Computed values

Compound, Space group, System, Theory, Result, experimental value
wurtzite CdS, P63mc, -, GGA-PBE, hole mass (harmonic mean over directions) 0.336 m_e; shear modulus (Hill average) 17.45 GPa; Young's modulus (Hill average) 47.27 GPa; elastic constant C11 78.97 GPa; elastic constant C12 45.27 GPa, "hole mass = 0.8 m_e (300 K), shear modulus = 15 GPa, Young's modulus = 42 GPa (hexagonal, 293 K, polycrystal average from single-crystal data), C11 = 81.6 GPa (hexagonal, single crystal), C12 = 58.1 GPa (hexagonal, single crystal)"
NaFeNb2O6, P4/mmm, at 10 GPa, GGA-PBE, net magnetic moment 0.32 μB per atom, -
wurtzite zinc(II) sulfide, -, -, GW (G0W0 from PBE), theoretical band gap 3.47 eV, "band gap = 3.91 eV (2H, 2 K, gap at Gamma)"
rutile molybdenum(IV) oxide, -, "at 5 GPa, starting from the rutile structure", GGA-PBE, density of states within about 0.2 eV of the Fermi level 0.322 states/eV per atom; spin polarisation near the Fermi level 58.59 %; largest spin moment on one atom 1.121 μB, -